Simulation summary

Crystal & Space group & Case & experiment & Method & Remark & Result \\
\hline
Zr$_6$MnBi$_2$ & P$\bar{6}$2m, #189 & - & - & PET-OMat-S (machine-learned potential) & - & formation enthalpy -0.30 eV atom⁻¹ \\
MgCd6ZnSe8 & I-4m2 & neutral Se vacancy (next to 3 Cd and 1 Mg), 32-atom cell, from the pure elements & - & WC & doubtful: it includes the strain energy of another functional's geometry & defect formation energy 3.00 eV \\
ScHf$_4$N$_4$ & I4/m, #87 & neutral point defect V$_\text{N}$, 36-atom host supercell, chemical potentials taken from the elemental phases & - & PET-MAD-S 1.6 (machine-learned potential) & - & defect formation energy 4.13 eV \\
epsilon-Ag3Sn & Pmmn & - & density = 9.93 g/cm³ (Cu3Ti type (oP8)) & r²SCAN & - & density 9.746 g cm⁻³; mean nearest-neighbour distance 2.955 angstrom; average distance from Sn to its 12 nearest neighbors 2.993 angstrom \\
PtNiAl$_2$ & I$\bar{4}$m2, #119 & neutral point defect V$_\text{Ni}$, 36-atom host supercell, chemical potentials taken from the elemental phases & - & HSE & doubtful: it includes the strain energy of another functional's geometry & defect formation energy 1.39 eV \\
BaIn$_3$Bi & I4mm, #107 & - & - & HSE & doubtful: it includes the strain energy of another functional's geometry & formation enthalpy -0.38 eV atom⁻¹ \\
Ag4TaNb3O12 & Im-3m & - & - & HSE & - & density 7.284 g cm⁻³; mean nearest-neighbour distance 2.139 angstrom; a-axis length 7.904 angstrom; average distance from Ta to its 6 nearest neighbors 1.978 angstrom; average distance from Nb to its 6 nearest neighbors 1.975 angstrom \\
In5P3S3 & Pm & Zn substituting for In (next to 1 P and 3 S), 1 in 15 & - & GGA-PBEsol & - & substitution energy 0.73 eV \\
Rb$_3$SbF$_6$ & R3, #146 & point defect Hf$_\text{Sb}$, sublattice concentration 1/4 & - & HSE & doubtful: it includes the strain energy of another functional's geometry & substitution energy -4.58 eV \\
CrMoCN & P$\bar{3}$m1, #164 & neutral point defect V$_\text{Mo}$ (next to 6 C), 32-atom simulation cell & - & PBEsol+DMFT & - & largest persistent d-electron local moment in the paramagnet 0.106 μ_B; max. d-shell μ$_{inst}$ 1.856 μ_B \\
K$_4$HClBr$_2$ & P2/m, #10 & point defect O$_\text{Cl}$, sublattice concentration 1/4 & - & HSE & - & theoretical maximum gap around the Fermi energy 2.488 eV; theoretical E$_{gap}$ (HOMO-LUMO) 2.316 eV; net magnetic moment of the simulation cell (spin only) 1 μ_B \\
TaMo$_3$S$_4$Se$_4$ & P1, #1 & - & - & LDA & - & DOS within ~0.4 eV of E$_F$ 0.304 states/eV per atom \\
BaPt$_2$As$_2$ & I4/mmm, #139 & point defect Si$_\text{As}$, sublattice concentration 1/10 & - & mBEEF & doubtful: it includes the strain energy of another functional's geometry & substitution energy 0.10 eV \\
WMo$_2$CrN$_4$ & P$\bar{6}$m2, #187 & point defect O$_\text{N}$ (next to 3 Mo and 3 W), sublattice concentration 1/16 & - & N12 & - & DOS within ~0.4 eV of E$_F$ 0.604 states/eV per atom \\
LaScIn & P4/nmm & (100) surface, 9.4 Å film & - & PBEsol+SOC & doubtful: the cells may differ in a second way, such as a distortion that only some of them made, so their differences needn't come from the stated change & E$_{surf}$ 1.07 J/m^2 \\
LaH$_2$I & R$\bar{3}$m, #166 & - & - & rVV10 & - & cell volume per atom 21.0 Å³ per atom \\
D03 Fe$_3$Ga & - & point defect Mo$_\text{Ga}$, sublattice concentration 1/8 & - & PET-OMat-S (machine-learned potential) & - & substitution energy 0.56 eV \\
KBiSe2 & R3m & neutral Se vacancy (site 2 of 2), 28-atom cell, from the pure elements & - & SevenNet-l3i5+D3(BJ) (machine-learned potential) & - & defect formation energy 1.91 eV \\
AuSnSb & Pbca & (001) surface, 13.1 Å film & - & r²SCAN & - & electron work function 4.67 eV \\
K$_4$Y$_2$Sb$_2$Se$_7$I & Cm, #8 & far configuration & - & r²SCAN & doubtful & binding energy E$_b$ of the defect pair (negative for attraction) -0.691 eV \\
LiSb$_3$O$_4$Cl$_2$ & Amm2, #38 & - & - & r²SCAN+rVV10 & - & orientationally averaged effective hole mass (harmonic average) 0.837 m_e \\
La$_2$CuZn$_4$Al$_3$ & P$\bar{4}$m2, #115 & point defect Cd$_\text{Al}$ (4-fold site), Cd doping level: 16.7% & - & r²SCAN & - & DOS within ~0.4 eV of E$_F$ 0.482 states/eV per atom \\
InCuSnS$_3$ & Ama2, #40 & - & - & r²SCAN & - & cell volume per atom 20.9 Å³ per atom \\
Ti2HfSnS8 & P-1 & - & - & BEEF-vdW & - & DOS within ~0.4 eV of E$_F$ 0.160 states/eV per atom \\